First-principles data

Task: estimate the r²SCAN result for Nb2V3Ru (R-3m).
Answer: bulk modulus 220 GPa

Task: estimate the r2SCAN+U result for Li6Pu2O7 (P-1).
Answer: nearest neighbours (Li–O) 1.88 Å and nearest neighbours (Pu–O) 2.13 Å